Simulation summary

Zn migration by the interstitial mechanism in wurtzite AlN (space group P63mc) (path: the lowest for long-range travel within one plane, charge +2) was studied in DFT (r2SCAN) (remark: a rival form or path lies close; not checked against measurements), where its migration barrier at a hydrostatic volume change of -1.5% equals 0.866 eV, its migration barrier at a hydrostatic volume change of +1.5% equals 0.744 eV, its migration barrier at -2% biaxial strain in the (001) plane equals 0.693 eV, its migration barrier at +2% biaxial strain in the (001) plane equals 0.888 eV, its migration barrier at -1% strain under uniaxial stress along [100] in the most favourable orientation equals 0.799 eV and its migration barrier at +1% strain under uniaxial stress along [100] in the most favourable orientation equals 0.828 eV.

Diffusion of C-site B via C vacancies in 4H-SiC (path: the lowest for long-range travel within one plane, charge -1) was studied in DFT (r2SCAN) (remark: a rival form or path lies close; not checked against measurements), where its migration barrier at a hydrostatic volume change of -1.5% equals 4.246 eV, its migration barrier at a hydrostatic volume change of +1.5% equals 4.173 eV, its migration barrier at -2% biaxial strain in the (001) plane equals 4.585 eV, its migration barrier at +2% biaxial strain in the (001) plane equals 3.918 eV, its migration barrier at -1% strain under uniaxial stress along [100] in the most favourable orientation equals 4.174 eV and its migration barrier at +1% strain under uniaxial stress along [100] in the most favourable orientation equals 4.096 eV.

Within DFT-PBEsol, Si migration by the vacancy mechanism in Cu (space group Fm-3m) (path: the lowest for long-range travel, on Cu's site, paired with a vacancy of Cu) (remark: a rival form or path lies close; this method missed its lab check) is found to have a migration barrier at a hydrostatic volume change of -1.5% of 0.749 eV, a migration barrier at a hydrostatic volume change of +1.5% of 0.694 eV, a migration barrier at -2% biaxial strain in the (111) plane in the most favourable orientation of 0.739 eV, a migration barrier at +2% biaxial strain in the (111) plane in the most favourable orientation of 0.664 eV, a migration barrier at -1% strain under uniaxial stress along [100] in the most favourable orientation of 0.704 eV and a migration barrier at +1% strain under uniaxial stress along [100] in the most favourable orientation of 0.670 eV.

Diffusion of Ir-site Pd via Ir vacancies in Ir (path: the lowest for long-range travel) was studied in DFT-PBEsol (remark: a rival form or path lies close; this method missed its lab check), where its migration barrier at a hydrostatic volume change of -1.5% equals 2.901 eV, its migration barrier at a hydrostatic volume change of +1.5% equals 2.659 eV, its migration barrier at -2% biaxial strain in the (111) plane in the most favourable orientation equals 2.893 eV, its migration barrier at +2% biaxial strain in the (111) plane in the most favourable orientation equals 2.438 eV, its migration barrier at -1% strain under uniaxial stress along [100] in the most favourable orientation equals 2.719 eV and its migration barrier at +1% strain under uniaxial stress along [100] in the most favourable orientation equals 2.591 eV.

Within DFT (r2SCAN), N_i diffusion in rhombohedral LaAlO3 (path: the lowest for long-range travel, charge -1) (remark: rough, as the host's stress is far from linear; a rival form or path lies close; not checked against measurements) is found to have a migration barrier at a hydrostatic volume change of -1.5% of 1.205 eV, a migration barrier at a hydrostatic volume change of +1.5% of 1.146 eV, a migration barrier at +2% biaxial strain in the (001) plane of 1.173 eV and a migration barrier at -1% strain under uniaxial stress along [100] in the most favourable orientation of 1.288 eV.

Cu_i diffusion in ordered Hf0.5Zr0.5O2 (space group Pc) (an ordered alloy, path: the lowest for long-range travel along one line, charge +2) was studied in DFT (r2SCAN) (remark: a rival form or path lies close; the supercell may bias an open shell's anisotropy; not checked against measurements), where its migration barrier at a hydrostatic volume change of -1.5% equals 1.976 eV, its migration barrier at a hydrostatic volume change of +1.5% equals 1.875 eV, its migration barrier at -2% biaxial strain in the (001) plane equals 2.025 eV, its migration barrier at +2% biaxial strain in the (001) plane equals 1.868 eV, its migration barrier at -1% strain under uniaxial stress along [100] equals 1.944 eV and its migration barrier at +1% strain under uniaxial stress along [100] equals 1.903 eV.

Re migration by the vacancy mechanism in rock-salt TiN (space group Fm-3m) (path: the lowest for long-range travel, on Ti's site, paired with a vacancy of Ti) was studied in DFT-PBEsol (remark: a rival form or path lies close; not checked against measurements), where its migration barrier at a hydrostatic volume change of -1.5% equals 4.422 eV, its migration barrier at a hydrostatic volume change of +1.5% equals 4.033 eV, its migration barrier at -2% biaxial strain in the (001) plane in the most favourable orientation equals 4.311 eV, its migration barrier at +2% biaxial strain in the (001) plane in the most favourable orientation equals 3.511 eV, its migration barrier at -1% strain under uniaxial stress along [100] in the most favourable orientation equals 4.155 eV and its migration barrier at +1% strain under uniaxial stress along [100] in the most favourable orientation equals 4.075 eV.

Within DFT (r2SCAN), Si_i diffusion in HfO2 (space group Pca21) (path: the lowest for long-range travel along one line, charge +4) (remark: a rival form or path lies close; not checked against measurements) is found to have a migration barrier at a hydrostatic volume change of -1.5% of 1.790 eV, a migration barrier at a hydrostatic volume change of +1.5% of 1.912 eV, a migration barrier at -2% biaxial strain in the (001) plane of 1.553 eV, a migration barrier at +2% biaxial strain in the (001) plane of 2.218 eV, a migration barrier at -1% strain under uniaxial stress along [100] of 1.764 eV and a migration barrier at +1% strain under uniaxial stress along [100] of 1.954 eV.

Within DFT (r2SCAN), diffusion of Ga-site Ge via Ga vacancies in GaN (path: the lowest for long-range travel within one plane, charge -2) (remark: a rival form or path lies close; not checked against measurements) is found to have a migration barrier at a hydrostatic volume change of -1.5% of 2.557 eV, a migration barrier at a hydrostatic volume change of +1.5% of 2.698 eV, a migration barrier at -2% biaxial strain in the (001) plane of 2.460 eV, a migration barrier at +2% biaxial strain in the (001) plane of 2.770 eV, a migration barrier at -1% strain under uniaxial stress along [100] in the most favourable orientation of 2.498 eV and a migration barrier at +1% strain under uniaxial stress along [100] in the most favourable orientation of 2.604 eV.

Au_i diffusion in zinc-blende Si0.5Ge0.5 (an ordered alloy, path: the lowest for long-range travel, charge +1) was studied in DFT (r2SCAN) (remark: a rival form or path lies close; not checked against measurements), where its migration barrier at a hydrostatic volume change of -1.5% equals 0.396 eV, its migration barrier at a hydrostatic volume change of +1.5% equals 0.445 eV, its migration barrier at -2% biaxial strain in the (001) plane in the most favourable orientation equals 0.363 eV, its migration barrier at +2% biaxial strain in the (001) plane in the most favourable orientation equals 0.446 eV, its migration barrier at -1% strain under uniaxial stress along [110] in the most favourable orientation equals 0.401 eV and its migration barrier at +1% strain under uniaxial stress along [110] in the most favourable orientation equals 0.421 eV.

Within DFT (r2SCAN), He_i diffusion in ZnO (path: the lowest for long-range travel along one line, charge 0) (remark: not checked against measurements) is found to have a migration barrier at a hydrostatic volume change of -1.5% of 0.953 eV, a migration barrier at a hydrostatic volume change of +1.5% of 0.903 eV, a migration barrier at -2% biaxial strain in the (001) plane of 1.069 eV, a migration barrier at +2% biaxial strain in the (001) plane of 0.791 eV, a migration barrier at -1% strain under uniaxial stress along [100] of 0.947 eV and a migration barrier at +1% strain under uniaxial stress along [100] of 0.910 eV.

P_i diffusion in alpha-Al2O3 (space group R-3c) (path: the lowest for long-range travel, charge -1) was studied in DFT (r2SCAN) (remark: a rival form or path lies close; not checked against measurements), where its migration barrier at a hydrostatic volume change of -1.5% equals 1.387 eV, its migration barrier at a hydrostatic volume change of +1.5% equals 1.091 eV, its migration barrier at -2% biaxial strain in the (001) plane equals 1.141 eV, its migration barrier at +2% biaxial strain in the (001) plane equals 1.377 eV, its migration barrier at -1% strain under uniaxial stress along [100] in the most favourable orientation equals 1.199 eV and its migration barrier at +1% strain under uniaxial stress along [100] in the most favourable orientation equals 1.236 eV.